Calculated properties

Crystal  Symmetry  System  Method  Remark  Result  experiment
InGaO3  R-3  neutral In vacancy, 40-atom cell  PBE+D3(BJ)  -  net spin moment of the cell 2.998 μB; largest spin moment on one atom 0.425 μB  -
HfWN2(11-20) surface  P-6m2  4.4 Å film  DFT-PBEsol  -  mean distance to the nearest neighbour 2.087 Å; distance between the film's outermost nuclei 2.958 Å; shortest distance between two atoms 2.015 Å  -
L10 iron palladium(1 1 0) surface  P4/mmm  5.7 Å film  DFT-PBE  -  calculated band gap 0.00 eV  -
CuRu3  Pm-3m  (111) surface, 4.3 Å film  DFT (r2SCAN)  doubtful  work function 5.21 eV  -
NaHg  -  (001)-oriented film, about 8 Å thick, with Au for the outermost Hg  DFT-PBE  -  mean distance to the nearest neighbour 3.037 Å; height between the outermost atoms 5.388 Å; distance from a replaced site to the nearest atom of the rest of the film 2.905 Å  -
Pd2TeSe  P-6m2  -  AM05  -  density of states within about 0.4 eV of the Fermi level 0.530 states/eV per atom  -
MnPd4Zn(0 1 0) surface  P2_1/m  6.2 Å film  DFT-PBE  not the ground state  density of states within about 0.2 eV of the Fermi level 0.403 states/eV per atom; largest spin moment on one atom 4.078 μB  -
La3LuO6  Cm  (010) surface, 5.8 Å film  DFT (r2SCAN)  doubtful: the cell's symmetry or starting geometry may have kept it from a lower structure  surface energy 1.16 J/m2  -
rutile vanadium(IV) oxide(1 0 0) surface  -  4.6 Å film  PET-OMat-S (machine-learned potential)  -  surface energy 1.01 J/m2  -
W2Si3C5  P3m1  N_C (site 5 of 5), 20% N  DFT-PBE  -  density of states within about 0.4 eV of the Fermi level 0.413 states/eV per atom  -
hcp nickel  -  -  DFT (LDA)  doubtful  mean Fermi velocity 1.885 10⁵ m/s  -
ZnTe  P63mc  (10-10) surface, 3.7 Å film  DFT (LDA)  -  electron affinity 3.55 eV  ZnTe (cubic, F-43m): electron affinity = 3.5 eV